{"formula": "ordered Sn₀.₂₅Si₀.₇₅C", "sg": "P4̄3m", "xc": "PBE+rVV10L", "orientationally averaged effective hole mass (harmonic average) [m₀]": 0.598}
{"formula": "MgSn₃O₄", "case": "nanosheet", "xc": "DFT-PBEsol", "orientationally averaged effective hole mass (harmonic average) [m₀]": 8.552}